Simulation summary

Crystal; System; Method; Shortest Mo-Ru contact [Å]; Mo solute Bader net charge [e]; Expansion normal to the boundary relative to the clean boundary [Å]
Mo at the Σ7 (0001) twist grain boundary in hcp Ru; substituting for Ru, 0.75 solute atoms per nm²; DFT-r2SCAN; 2.66; 0.81; 0.01